alpha-cristobalite SiO2 (101) surface carrying 4.9 × 10¹⁴ single silanols/cm², band of the antisymmetric deformation of CH3 bonded to Si (6 modes per cell) at the reacting site before the step O-SiMe3* + ZrCl4 → O-ZrCl3* + SiMe3Cl (earlier: SiMe3(NMe2) binds at O-H and loses NMe2 as HNMe2), 1.6 nm² cell | DFT (PBEsol) (remark: not checked against measurements; rough, from few k-points) | total in-plane IR intensity per cell (both components added): 6.3 km/mol